{"compound": "TiB2", "space_group": "P6/mmm", "system": "interstitial N, under 1 bar each of NH3 and H2, if no compound forms", "method": "r2SCAN", "remark": "not checked against measurements", "log10 of the equilibrium concentration of dissolved N in atoms per host atom at 100 °C": -70.8, "log10 of the equilibrium concentration of dissolved N in atoms per host atom at 400 °C": -38.6, "log10 of the equilibrium concentration of dissolved N in atoms per host atom at 800 °C": -23.4}